Q: What does PBEsol give for Fe_Mo (3-fold site) in Hf2Mo2C3 [R3m, #160] (1 out of 8)?
A: The DOS near E_F (about ±0.4 eV) is 0.420 states/eV per atom.

Task: estimate the SCAN result for Sb_Sn (next to 1 Ge and 3 Si) in ordered Sn0.5Ge0.25Si0.25 [R3m, #160] (with 25% antimony).
Answer: DOS near E_F (about ±0.4 eV) 0.261 states/eV per atom

Task: estimate the PBEsol result for the (010) surface of HfSiO4 [Cmmm] (6.5 Å film).
Answer: electron affinity 5.31 eV

Q: What does optB88-vdW give for N_i (q = 0) in ordered Sc0.4In0.4Ga0.2N [R3m, #160] (pure-element reservoirs, 30-atom supercell) (remark: doubtful: it includes the strain energy of another functional's geometry)?
A: The E_form is 3.23 eV.

Q: What does r2SCAN give for the (010) surface of Sc2GeHfO7 [Cm] (8.8 Å film)?
A: The valence band maximum below the vacuum level is 7.00 eV.

Q: What does r2SCAN give for MoReS4 [Pmma, #51]?
A: The DOS near E_F (about ±0.4 eV) is 0.400 states/eV per atom.

Q: What does PBE give for the (10-10) surface of In6PSb5 [P-3m1] (7.3 Å film)?
A: The surface formation energy is 0.29 J/m^2.

Task: estimate the PBE+D3(BJ) result for Zn_In in AuInGe2N4 [I-4, #82] (1 out of 4) (remark: doubtful).
Answer: DOS near E_F (about ±0.4 eV) 0.148 states/eV per atom

Q: What does PBEsol give for Va_Al (q = 0) in MgLa6Al [P4/mmm, #123] (cell size N_atoms = 32)?
A: The DOS near E_F (about ±0.4 eV) is 1.359 states/eV per atom.

Q: What does r2SCAN give for Ga_Zn (site 5 of 7) in Zn7S4Se2Te [R3m, #160] (1 out of 21)?
A: The lattice constant a is 3.949 Å, the cell parameter along the c axis is 68.08 Å, the average distance from the impurity site to the 4 nearest atoms is 2.558 Å and the relative variation of the volume per atom is 1.065 %.

Task: estimate the r2SCAN result for palladium [Fd-3m, #227].
Answer: DOS near E_F (about ±0.2 eV) 1.522 states/eV per atom

Q: What does rVV10 give for the (110) surface plane of ordered Ta0.5Nb0.5Ru [P4/mmm, #123] (thickness t = 4.3 Å) (remark: doubtful: it includes the strain energy of another functional's geometry)?
A: The surface formation energy is 2.46 J/m^2.

Task: estimate the HSEsol result for the (11-20) surface of B2NP [R3m] (8.7 Å film).
Answer: computed bandgap 1.12 eV

Task: estimate the PBE result for ordered Sc0.375Ga0.125Al0.5N [R-3m, #166].
Answer: ΔE_f -1.26 eV atom⁻¹

Q: What does LDA give for the (100) surface plane of CaPd2Si2 [I4/mmm, #139] (thickness t = 4.2 Å)?
A: The computed bandgap is 0.00 eV.

Task: estimate the revPBE result for the (110) surface plane of Al2Ru [Fm-3m, #225] (thickness t = 10.2 Å) (remark: doubtful: it includes the strain energy of another functional's geometry).
Answer: surface formation energy 1.35 J/m^2

Q: What does r2SCAN give for Va_Ni (q = 0) in CoPt2Ni [P2/m, #10] (pure-element reservoirs, 32-atom supercell) (remark: doubtful: it includes the strain energy of another functional's geometry)?
A: The E_form is 1.08 eV.

Task: estimate the r2SCAN result for La3Y3Nb2O14 [C2, #5].
Answer: average volume per atom 14.0 Å³/atom

Task: estimate the PBEsol result for C_As (next to 1 Sn and 3 Zn) in zinc tin diarsenide [R3m, #160] (1 out of 14).
Answer: substitution energy E_sub 2.73 eV

Task: estimate the r2SCAN result for the (110) surface plane of titanium(III) nitride (thickness t = 4.5 Å).
Answer: total density of states (TDOS) at E_F 0.484 states/eV per atom

Task: estimate the LDA result for a sheet of SnSSe (remark: doubtful).
Answer: valence band maximum below the vacuum level 6.44 eV

Q: What does r2SCAN give for a (110) film of RuIrSi2 (about 15 Å thick, with Co for the outermost Ru)?
A: The DOS near E_F (about ±0.2 eV) is 0.452 states/eV per atom.

Task: estimate the WC result for P substituting for C (next to 3 Nb and 3 Ta) in Ta2NbC3 [P-3m1] (1 in 12).
Answer: DOS near E_F (about ±0.4 eV) 0.340 states/eV per atom

Q: What does PBE give for the (001) surface plane of W2MoSi4Ge2 [C2, #5] (thickness t = 6.7 Å)?
A: The surface formation energy is 1.63 J/m^2.

Task: estimate the PBE result for In_Cd in ordered Mg0.25Cd0.25Zn0.5O [Pmm2, #25] (1-in-4 doping, with -3% equibiaxial strain parallel to (100), a {100} plane of the underlying tetragonal lattice) (remark: doubtful: it includes the strain energy of another functional's geometry).
Answer: substitution energy E_sub -0.51 eV

Task: estimate the PBE+D3(BJ) result for Cl substituting for Se (site 2 of 7) in TiPt3SSe7 [Pm] (1 in 14) (remark: doubtful).
Answer: DOS near E_F (about ±0.4 eV) 0.297 states/eV per atom

Q: What does PBE give for ordered Pt2Ge0.5Si0.5 [C2/m, #12]?
A: The DOS near E_F (about ±0.4 eV) is 0.276 states/eV per atom.

Task: estimate the HSE06 result for As_Si (next to 4 Si) in GeSi2 [P3m1, #156] (1 out of 16) (remark: doubtful).
Answer: net spin magnetization integrated over the cell 0.500 μB and largest on-site spin moment 0.005 μB

Task: estimate the MACE-MPA-0 (machine-learned potential) result for Sc substituting for Zr (site 1 of 2) in HfZr2TiSi4 [Pm] (1 in 8).
Answer: substitution energy E_sub 0.30 eV

Task: estimate the r2SCAN result for the (110) surface plane of PtCuAl4 [Cmme, #67] (thickness t = 8.9 Å).
Answer: DOS near E_F (about ±0.2 eV) 0.385 states/eV per atom

Task: estimate the WC result for H_i (q = 0) in Ga3Sb2As [Imm2, #44] (pure-element reservoirs, 30-atom supercell) (remark: doubtful: it includes the strain energy of another functional's geometry).
Answer: E_form 1.43 eV

Q: What does PBE0 give for Va_Ge (q = 0) (site 2 of 6) in Ge6Si [C2/m, #12] (cell size N_atoms = 42) (remark: doubtful)?
A: The net spin magnetization integrated over the cell is 1.987 μB.